{"formula": "wurtzite gallium(III) nitride", "sg": "P6₃mc, no. 186", "case": "Fe–H complex (Fe_Ga–Hᵢ), charge 0, Cs symmetry, local vibrational mode: the 2nd highest of 4, a bend or wag of H across its bond to N", "xc": "r²SCAN", "harmonic vibrational frequency [cm⁻¹]": 883, "harmonic LVM frequency for ¹⁵N instead of ¹⁴N at one nitrogen located 1.03 Å from the defect hydrogen [cm⁻¹]": 880}
{"formula": "the gas-phase dissociation HfCl3(NMe2) → HfCl2(NMe2) + Cl", "xc": "CCSD(T)//ωB97X-D3(BJ)", "remark": "not checked against measurements", "BDE(0 K) [eV]": 5.27}
{"formula": "3C-carborundum", "case": "Sb at the C position (Sb_C), q = +1", "xc": "r²SCAN", "Sb–Si interatomic distance (4 closest Si neighbours) [Å]": 2.31, "Sb–Si bond-stretching force constant (4 nearest Si neighbours) [eV/Å²]": 17.7}
{"formula": "F* on Si-terminated C54-TiSi₂(111) (Si precoverage 17.6 nm⁻²)", "case": "in-plane cell area 1.36 nm²", "xc": "rev-vdW-DF2", "remark": "this method missed its lab check on clean surfaces; the surface itself rearranges; the layer rearranges into a lower form than its reference; the layer has a lower arrangement that the search missed; the search may have missed a lower arrangement of the layer", "adsorbate binding energy (negative = attractive) [eV]": -5.63, "ΔΔE_ads vs. clean surface (positive = weaker binding) [eV]": -0.61}